When Sr₆Cd₄GeP₇ (C2/m, #12) (two solute atoms near each other) is calculated with PET-OMat-S (machine-learned potential), the interaction energy of the pair (negative for attraction) is -0.116 eV. We ran r2SCAN+rVV10 on Hf₁₅Te₁₀Br₂ (Cm, #8) (intermediate pair) (remark: doubtful: it includes the strain energy of another functional's geometry) and found that its interaction energy of the pair (negative for attraction) is -0.019 eV. We ran r2SCAN+SOC on SnPt₇Al₄ (Cm, #8) (intermediate pair) (remark: doubtful: it includes the strain energy of another functional's geometry) and found that its interaction energy of the pair (negative for attraction) is 0.142 eV. We ran PBEsol on Na₃Sr₃La₃O₂F₁₆ (P1, #1) (two solute atoms near each other) and found that its interaction energy of the pair (negative for attraction) is -2.458 eV. We ran EAM (force field) on PdW15 (Cmmm) (middle pair) and found that its interaction energy of the pair (negative for attraction) is 0.014 eV. We ran LDA on La₃Y₆In₉Bi₂Te₁₆ (P1, #1) (far configuration) (remark: doubtful: it includes the strain energy of another functional's geometry) and found that its interaction energy of the pair (negative for attraction) is 0.228 eV. When Mg₇AlPt₄ (Imma, #74) (far configuration) is calculated with r2SCAN (remark: doubtful: the cell, or its vacuum, may be too small for this result), the interaction energy of the pair (negative for attraction) is 0.083 eV. We ran PET-OMat-S (machine-learned potential) on Ba6Ni2SiO7 (P1) (middle pair) and found that its interaction energy of the pair (negative for attraction) is -2.931 eV.